Simulation summary

transition-state theory on r2SCAN+rVV10 gives the reaction Hf(NEtMe)4 → Hf(NEtMe)3* + NEtMe* (Hf(NEtMe)4 = tetrakis(ethylmethylamido)hafnium) on bare amorphous Al2O3 (1.11 nm² cell, gas at 10 Pa) (remark: this method missed its lab check on sticking probabilities; an unconfirmed saddle; crowded by its periodic images; one patch of a glass that a learned potential made; with estimated vibrations) a log10 of the backward rate constant (s⁻¹) at 250 °C of 12.2.

transition-state theory on rev-vdW-DF2//r2SCAN+rVV10 gives the reaction Hf(OiPr)4 → C12H27HfO4* + H* (by C-H scission; Hf(OiPr)4 = tetraisopropoxohafnium) at a full inhibitor layer of butanethiol (bound by BuSH → C4H9* + S* + ½ H2; 2.7 per nm²), less one molecule per cell, on clean (110) surface of tungsten (surface cell area 1.48 nm², p = 10 Pa) (remark: not checked against measurements; a higher saddle may lie on the way; an unconfirmed saddle; no path to this product was searched; the inhibitors move aside, over an unknown barrier; with estimated vibrations) a log10 of the backward rate constant (s⁻¹) at 250 °C of 0.6.

transition-state theory on rev-vdW-DF2//r2SCAN+rVV10 predicts that the reaction Si-H* + RuO4 → Si-(RuO4·H)* on β-phase Si3N4 (0001) facet with areal densities [Si-H] = 6.0 nm⁻² and [NH] = 6.0 nm⁻² (surface cell area 1.50 nm², p = 10 Pa) (remark: this method missed its lab check on sticking probabilities) has a log10 of the backward rate constant (s⁻¹) at 250 °C of -11.8 and a log10 of the reactive sticking probability at 250 °C of -1.8.

transition-state theory on HSE06-D3(BJ)//r2SCAN+rVV10 predicts that the reaction [C2H2N3]* + Ru(EtCp)2 → EtCp* + [C2H2N3]Ru(EtCp) (Ru(EtCp)2 = bis(ethylcyclopentadienyl)ruthenium) at a full inhibitor layer of 1,2,4-triazole (bound by triazole + OH* → C2H2N3* + H2O; 3.4 per nm²) on amorphous SiO2 surface bearing 4.1 OH groups per nm² (surface cell area 1.45 nm², p = 10 Pa) (remark: not checked against measurements; a higher saddle may lie on the way; from a constrained structure, not a true saddle; one patch of a glass that a learned potential made; the by-product is still bonded; the slab has a lower form; with estimated vibrations) has a log10 of the backward rate constant (s⁻¹) at 250 °C of 1.0.

transition-state theory on optB88-vdW//r2SCAN+rVV10 predicts that the reaction MoOF4 → MoOF3* + F* at a full inhibitor layer of acetylacetone (enol) (bound by Hacac → C5H7O2* + ½ H2; 3.4 per nm²) on clean TiN (100) facet (surface cell area 1.78 nm², p = 10 Pa) (remark: not checked against measurements; each molecule is taken to wait as the bound ion; with estimated vibrations) has a log10 of the backward rate constant (s⁻¹) at 400 °C of 2.8.

transition-state theory on rev-vdW-DF2//r2SCAN+rVV10 gives the reaction Mo(MeCp)(CO)2(NO) → O* + C8H7MoNO2* (Mo(MeCp)(CO)2(NO) = dicarbonyl(methylcyclopentadienyl)(nitrosyl)molybdenum) at a full inhibitor layer of acetylacetone (enol) (bound by Hacac → C5H7O2* + ½ H2; 3.3 per nm²) on clean (110) surface of molybdenum (surface cell area 1.54 nm², p = 10 Pa) (remark: not checked against measurements; a higher saddle may lie on the way; a spectator ligand has slipped on or left its metal; the inhibitors move aside, over an unknown barrier; with estimated vibrations) a log10 of the backward rate constant (s⁻¹) at 250 °C of -11.5.

transition-state theory on r2SCAN+rVV10 gives the reaction AlMe2(OiPr) → AlMe(OiPr)* + Me* (AlMe2(OiPr) = isopropoxodimethylaluminium) at a full inhibitor layer of acetylacetone (enol) (bound by Hacac → C5H7O2* + ½ H2; 2.5 per nm²), less one molecule per cell, on clean (0001) surface of ruthenium (surface cell area 1.57 nm², p = 10 Pa) (remark: not checked against measurements; other bonds change too; with estimated vibrations) a log10 of the backward rate constant (s⁻¹) at 250 °C of -0.7.

transition-state theory on ωB97M-V//r2SCAN+rVV10 predicts that the reaction O-H* + Hf(OtBu)4 → O-Hf(OtBu)3* + tBuOH (Hf(OtBu)4 = tetrakis(tert-butoxo)hafnium) at a full inhibitor layer of acetic acid (bound by AcOH + OH* → C2H3O2* + H2O; 6.7 per nm²), less one molecule per cell, on amorphous HfO2 with 6.7 OH per nm² (1.19 nm² cell, gas at 10 Pa) (remark: not checked against measurements; a higher saddle may lie on the way; a surface atom is drawn up, over an unknown barrier; an unconfirmed saddle; one patch of a glass that a learned potential made; with estimated vibrations) has a log10 of the backward rate constant (s⁻¹) at 250 °C of 10.0 and a log10 of the reactive sticking probability at 250 °C of -8.1.

transition-state theory on r2SCAN+rVV10 predicts that the reaction MoF6 → MoF5* + F* on bare Pt(111) (1.07 nm² cell, gas at 10 Pa) (remark: this method missed its lab check on sticking probabilities; a higher saddle may lie on the way; its electronic state is in doubt) has a log10 of the backward rate constant (s⁻¹) at 250 °C of 11.2.

transition-state theory on r2SCAN+rVV10 gives the reaction RuO4 → RuO4* (between the inhibitors) at a full inhibitor layer of aniline (bound by aniline → C6H6N* + ½ H2; 5.4 per nm²), less one molecule per cell, on clean (111) surface of copper (surface cell area 1.48 nm², p = 10 Pa) (remark: not checked against measurements; from a constrained structure, not a true saddle; the top may be a constrained point on the way into the layer; with estimated vibrations) a log10 of the backward rate constant (s⁻¹) at 250 °C of -21.6 and a log10 of the reactive sticking probability at 250 °C of -6.5.

transition-state theory on HSE06-D3(BJ)//r2SCAN+rVV10 gives the reaction O-H* + Hf(NMe2)4 → O-Hf(NMe2)3* + HNMe2 (Hf(NMe2)4 = tetrakis(dimethylamido)hafnium) at a full inhibitor layer of acetic acid (bound by AcOH + OH* → C2H3O2* + H2O; 4.1 per nm²), less one molecule per cell, on amorphous TiO2 surface bearing 4.1 OH groups per nm² (surface cell area 1.46 nm², p = 10 Pa) (remark: not checked against measurements; from a constrained structure, not a true saddle; one patch of a glass that a learned potential made; with estimated vibrations) a log10 of the backward rate constant (s⁻¹) at 250 °C of 2.5 and a log10 of the reactive sticking probability at 250 °C of 0.0.